First-principles data

Task: estimate the r²SCAN result for the Na2PtSe2(010) surface (Cmc2_1) (outermost layer Se, subsurface Na, from the bulk band edges).
Answer: ionisation energy 4.33 eV

Q: What does HSE give for the Sr2YSbO6(010) surface (P2_1/c) (outermost layer O, subsurface O and SrO, from the bulk band edges)?
A: The ionisation energy is 7.36 eV.

Q: What does HSE give for the LiWSbO6(130) surface (Pbcn) (outermost layer a half-occupied layer of O, subsurface a half-occupied layer of O and O, from the bulk band edges)?
A: The ionisation energy is 9.45 eV.

Task: estimate the r²SCAN+rVV10 result for the MgCdSn2As4(001) surface (I-4) (outermost layer a half-occupied layer of As, subsurface MgSn, from the bulk band edges).
Answer: ionisation energy 5.26 eV

Q: What does HSE give for the NaY3SiS7(10-10) surface (P6_3) (outermost layer a half-occupied layer of Na, subsurface S, from the bulk band edges)?
A: The ionisation energy is 4.68 eV.

Q: What does HSE give for the Dy2Sn2O7(110) surface (Fd-3m) (outermost layer a half-occupied layer of O, subsurface a half-occupied layer of DySn, a half-occupied layer of O and DySnO3, from the bulk band edges) (remark: 4f levels left out)?
A: The ionisation energy is 7.11 eV.

Task: estimate the HSE result for the PbZrO3(100) surface (Amm2) (outermost layer a half-occupied layer of PbO, subsurface ZrO2, from the bulk band edges).
Answer: ionisation energy 6.25 eV

Q: What does HSE give for the Th3N4(10-11) surface (R-3m) (outermost layer N, subsurface Th, from the bulk band edges)?
A: The ionisation energy is 3.00 eV.

Q: What does HSE give for the Nb2S9(01-1) surface (P-1) (outermost layer 3 S, subsurface S, from the bulk band edges)?
A: The ionisation energy is 5.56 eV.

Q: What does r²SCAN+rVV10 give for the (010) surface of Ni(O2)2F2 (Pca21) (ending in half a plane of O over O, F, Ni, O, OF, OF, O, Ni, F, O, 2 O and O, from the bulk band edges)?
A: The ionisation energy is 7.17 eV.

Task: estimate the HSE result for the Al2TiO5(010) surface (Cmc2_1) (outermost layer O (out of AlO2), subsurface Ti, O, O, Al, AlO (out of AlO2) and 2 O, from the bulk band edges).
Answer: ionisation energy 10.36 eV

Q: What does HSE give for the Ga4SbAs3(110) surface (P-43m) (outermost layer Ga2As2, subsurface Ga2SbAs, from the bulk band edges)?
A: The ionisation energy is 5.06 eV.